1. HfTa3Si2C6 (#156): BLYP average DOS within approximately ±0.4 eV of the Fermi level 0.262 states/eV per atom
2. CrTa2CN2 (#139): r²SCAN magnetic moment 0.41 μ_B/atom
3. Ti3Ni4 (#139): BEEF-vdW formation enthalpy -0.35 eV atom⁻¹
4. CaCu3Si2 (#191): LDA average DOS within approximately ±0.2 eV of the Fermi level 0.368 states/eV per atom
5. ordered WFe3Si0.5Ge1.5 (#107): r²SCAN average DOS within approximately ±0.4 eV of the Fermi level 0.527 states/eV per atom
6. PbGeSi (#164): HISS volume 26.2 Å3/atom
7. Li3TeS3F (#160): SevenNet-l3i5 (machine-learned potential) elastic stiffness constant C44 1.89 GPa, ν (Hill average) 0.349
8. RhFe7 (#225): PBEsol+DMFT long-time d-shell moment in the paramagnet (maximum over sites) 2.034 μ_B, largest instantaneous d-shell magnetic moment 2.531 μ_B, quasiparticle mass enhancement 4.518
9. Ge3SSe3Te2 (#8): rev-vdW-DF2 volume 24.6 Å3/atom
10. C16H12N2O8PtS4 (#2): HSE06+D3(BJ) (remark: doubtful: the cell isn't fully relaxed) softest optical mode frequency at q = 0 (negative if unstable) 50.78 cm-1
11. Mg3Y3PtCuAl (P-6): PBEsol reflectivity at 589 nm 61.73 %, RI at 589 nm 2.241, extinction coefficient at 589 nm 3.594, RI at 193 nm 0.907, extinction coefficient at 193 nm 1.948
12. Cs2N2F (#12): PET-MAD-S 1.6 (machine-learned potential) bulk modulus B0 18 GPa
13. La2Cu4P3 (#119): HSE06 (remark: without LO-TO splitting) top zone-centre optical mode 362 cm-1
14. Sc2CoNiZn2 (#12): PBEsol volume 14.4 Å3/atom
15. Sr2TcO4 (#139): PBEsol reflectivity at 589 nm 2.046 %, RI at 589 nm 1.321, extinction coefficient at 589 nm 0.085, RI at 193 nm 2.398, extinction coefficient at 193 nm 0.960
16. CrAsSiO (#59), 90° spin spiral: HSE06 maximum atom-resolved spin moment 3.556 μ_B
17. Ag7Al (#69), sheared by +1.5% between the [010] and [100] axes: EAM (force field) total energy per atom referenced to zero strain 0.537 meV atom⁻¹, shear stress 0.673 GPa
18. Ru3Ga2B2 (#65): HSE06 formation enthalpy -0.36 eV atom⁻¹
19. Cd2Pb3S3Se2 (#166): r2SCAN+SOC hole effective mass (harmonic mean over directions) 0.542 m₀
20. SrCdGeSe4 (Ama2): PET-OMat-S (machine-learned potential) (remark: without LO-TO splitting) top zone-centre optical mode 279 cm-1
21. LaNiCoSn2 (#129): r²SCAN volume 20.4 Å3/atom
22. Cd3MnS3Se (#38): MACE-MPA-0+D3(BJ) (machine-learned potential) formation enthalpy -0.64 eV atom⁻¹
23. TaW3C2N2 (#8), [001] axis strained uniaxially by -0.8%: optB88-vdW average DOS within approximately ±0.2 eV of the Fermi level 0.221 states/eV per atom
24. Ta3Pd2 (I4/mmm), +1.5% biaxial strain in the (100) plane: r²SCAN unit-cell edge length c 15.72 Å, crystal density 14.88 g cm⁻³, mean distance to the closest neighbouring atom 2.747 Å, shortest Pd nearest-neighbour distance 2.717 Å, longest center-to-vertex distance in the Pd coordination polyhedron 3.338 Å, out-of-plane strain ε⊥ for the (100) orientation -2.275 %